r²SCANh run on In3AlP2Sb2 (Amm2) finished: calculated largest energy gap near the Fermi level = 0.825 eV, calculated ε(lowest unoccupied) − ε(highest occupied) = 0.825 eV
DD-RSH-CAM run on RuSeTe (P213), point defect Se_Ru (q = 0), 24-atom cell finished: calculated largest energy gap near the Fermi level = 0.257 eV, calculated ε(lowest unoccupied) − ε(highest occupied) = 0.072 eV